DFT results

crystal; system; theory; remark; result
gas-phase reaction Hf(nBu)Cl3 → HfHCl3 + C4H8; C4H8: 1-butene; ωB97M-V//PBE0-D3(BJ); "not checked against measurements; the saddle lies below the separated products"; "single-step enthalpy barrier at 298 K 110.6 kJ/mol; one-step Gibbs energy of the transition state relative to the reactants at 298 K and 1 bar 116 kJ/mol; one-step Gibbs energy of the transition state relative to the reactants at 500 K and 1 bar 118 kJ/mol; one-step Gibbs energy of the transition state relative to the reactants at 700 K and 1 bar 120 kJ/mol"
gas-phase reaction AlH2(N(CH3)2) → AlH3 + CH3NCH2; -; ωB97M-V//PBE0-D3(BJ); "this method missed its lab check on main-group barriers; the saddle lies below the separated products"; single-step activation enthalpy at 298 K 160.7 kJ/mol